Calculated properties

tetragonal Na2PbGeTe4 (space group I-42m) was studied in rev-vdW-DF2 (remark: doubtful: it includes the strain energy of another functional's geometry), where its E_f equals -0.45 eV atom⁻¹.
Within HSE06, BaScCu2Ge2 (space group P-3m1) (remark: doubtful: it includes the strain energy of another functional's geometry) is found to have an E_f of -0.60 eV atom⁻¹.
orthorhombic MnW3B8 (space group Fmmm) was studied in r2SCAN+rVV10 (remark: not the ground state), where its E_f equals -0.16 eV atom⁻¹.
Ca2PtAu (space group Amm2) was studied in RPA@r2SCAN, where its E_f equals -0.82 eV atom⁻¹.
Within r2SCAN, monoclinic CaBiS3 (space group C2/m) is found to have an E_f of -1.04 eV atom⁻¹.
Within r2SCAN, Mg2Hg2S3Se (space group P3m1) is found to have an E_f of -0.92 eV atom⁻¹.
Within RPA@r2SCAN, rhombohedral SiZrCN (space group R3m) is found to have an E_f of -0.46 eV atom⁻¹.
MgCuO2 (space group P4/mmm) was studied in OFR2, where its E_f equals -1.45 eV atom⁻¹.
Within PBEsol, orthorhombic TlInS (space group Cmcm) is found to have an E_f of -0.32 eV atom⁻¹.
Within r2SCAN+D3(BJ)-ATM, Ag2ZnSiSe2S2 (space group C2) is found to have an E_f of -0.56 eV atom⁻¹.
Within r2SCAN, cubic MgRhZnGa (space group F-43m) is found to have an E_f of -0.33 eV atom⁻¹.
Within PBEsol, orthorhombic B5N4As (space group Imm2) is found to have an E_f of -0.63 eV atom⁻¹.
Within RPA@r2SCAN, hexagonal ReNi5 (space group P-62m) is found to have an E_f of 0.02 eV atom⁻¹.
tetragonal SrMgGaGe2 (space group I-4m2) was studied in HSE06, where its E_f equals -0.40 eV atom⁻¹.
orthorhombic Ca2Cu2Sn (space group Cmmm) was studied in r2SCAN (remark: doubtful: it relaxed to a cell whose proportions differ from the given one's by over 8%), where its E_f equals -0.34 eV atom⁻¹.
hexagonal Mg3AuAl3Si2 (space group P-62m) was studied in rSCAN (remark: doubtful: it includes the strain energy of another functional's geometry), where its E_f equals -0.27 eV atom⁻¹.
tetragonal MnPtNi2 (space group P4/mmm) was studied in SevenNet-0 (machine-learned potential), where its E_f equals -0.17 eV atom⁻¹.
orthorhombic InB3AsBi3 (space group Amm2) was studied in r2SCAN, where its E_f equals 0.57 eV atom⁻¹.
tetragonal SrMg2Sb2 (space group I4/mmm) was studied in SCAN, where its E_f equals -0.73 eV atom⁻¹.
Within AM05, tetragonal ordered Mg0.75Zn0.25O (space group P4/mmm) is found to have an E_f of -2.41 eV atom⁻¹.
Within LDA, tetragonal NiZnAl4 (space group I41/amd) is found to have an E_f of -0.28 eV atom⁻¹.
Within PBEsol, monoclinic K2AcLuSe4 (space group P2/m) is found to have an E_f of -1.71 eV atom⁻¹.
Within LDA, trigonal SrLaPd2As2 (space group P-3m1) (remark: doubtful: it includes the strain energy of another functional's geometry) is found to have an E_f of -1.12 eV atom⁻¹.
Within MS0, cubic Al4N3P (space group P-43m) is found to have an E_f of -1.07 eV atom⁻¹.
Within r2SCAN, monoclinic Ga3SiCN3 (space group Pm) is found to have an E_f of -0.63 eV atom⁻¹.
Within r2SCAN, rhombohedral CaHfSb2 (space group R3m) is found to have an E_f of -0.85 eV atom⁻¹.
Within r2SCAN, tetragonal NaCdPSe4 (space group I-4) is found to have an E_f of -0.57 eV atom⁻¹.
Within r2SCAN+SOC, rhombohedral CaAu4P2 (space group R-3m) is found to have an E_f of -0.28 eV atom⁻¹.
Within vdW-DF, Ga2Te3 (space group P21/m) is found to have an E_f of -0.29 eV atom⁻¹. In the lab, Ga2Te3 (F-43m) shows a formation enthalpy of -193 kJ/mol (298 K, calorimetry).
trigonal CaLaAu2As2 (space group P-3m1) was studied in r2SCAN, where its E_f equals -1.05 eV atom⁻¹.
tetragonal Y2TiRh3 (space group P4/mmm) was studied in LDA, where its E_f equals -0.76 eV atom⁻¹.
trigonal Ca3SSe2 (space group P-3m1) was studied in r2SCAN, where its E_f equals -2.36 eV atom⁻¹.